DFT results

At the SOGGA11 level, Ti₈CuRuRh₂ in I4/mmm shows a volume of 15.9 Å³ per atom.